DFT results

- orthorhombic intermetallic RuAg in Cmmm: AM05 density of states N(E) averaged over approximately EF ± 0.2 eV 1.460 states/eV per atom, ⟨vF⟩ 3.443 10⁵ m/s, largest single-site spin moment (m_max) 0.000 μ_B